compound	system	theory	remark	result
In-site-doped In2O3 (Ia-3) with [Y]/([Y] + [In]) = 1.56% (4.8×10²⁰ cm⁻³)	ordered array of neutral impurities, 6 nearest-neighbor O, pure host's r2SCAN lattice, local symmetry 2, spin-orbit coupling neglected	TASK on r2SCAN geometries	not checked against measurements; another form is close in energy, and other methods may prefer it	number of free carriers per dopant atom in the host bands 0.00
O-substituted BAs (F-43m, As-site dopant fraction 3.12%, dopant concentration 1.1×10²¹ cm⁻³)	ordered neutral dopants, lattice constants fixed at pristine r2SCAN values, dopant site symmetry mm2, SOC neglected	r2SCAN meta-GGA	not checked against measurements; another form is close in energy, and other methods may prefer it; one dopant per cell can't show mixed charge states	number of free carriers per dopant atom in the host bands 0.00
Si3Ge (P-4m2) with Ti on 2.08% of the Si sites (7.5×10²⁰ cm⁻³)	ordered alloy, periodic array of neutral dopants, site beside 2 Si and 2 Ge, at the undoped r2SCAN lattice, no spin-orbit coupling	r2SCAN meta-GGA	not checked against measurements	number of free carriers per dopant atom in the host bands 0.00
hexagonal GaN (P63mc) with Sb substituting for 6.25% of the N atoms (2.7×10²¹ cm⁻³)	neutral dopants arranged periodically, fixed undoped r2SCAN cell, without spin-orbit interaction	HSE06 on r2SCAN geometries	not checked against measurements	number of free carriers per dopant atom in the host bands 0.00; calculated band gap E_g of the undoped host 3.199 eV; calculated occupied–unoccupied gap of the doped cell on the sampled k-grid 0.782 eV
monoclinic β-Ga2O3 (C2/m) with 4.17% of the Ga atoms replaced by P (1.6×10²¹ cm⁻³)	charge-neutral periodic doping, site bonded to 4 oxygen atoms, cell fixed to the undoped r2SCAN lattice, dopant site symmetry m, no spin-orbit interaction	HSE06 on r2SCAN geometries	not checked against measurements; another form is close in energy, and other methods may prefer it; one dopant per cell can't show mixed charge states	number of free carriers per dopant atom in the host bands 0.00
zinc-blende SiC (3C, F-43m) with 6.25% Zn substitution on the C sublattice (3.0×10²¹ dopants/cm³)	neutral dopants arranged periodically, fixed undoped r2SCAN cell, without spin-orbit interaction	LAK on r2SCAN geometries	not checked against measurements; one dopant per cell can't show mixed charge states	number of free carriers per dopant atom in the host bands 0.00